When Mg4Au5Cu (space group P4/mmm) is calculated with DFT-r2SCAN, the lattice parameter along the a axis is 3.274 Å and the lattice parameter c is 15.71 Å.
We ran DFT-r2SCAN on Lu incorporated on the Y sublattice (LuY) in YLa3Sb4 (space group Cmmm) (1/4 substitution) and found that its lattice parameter along the a axis is 9.144 Å, its cell length b is 12.94 Å, its lattice parameter c is 4.578 Å, its average of the 6 shortest interatomic distances from the doping site is 3.146 Å and its lattice volume change on a per-atom basis is -0.361 %.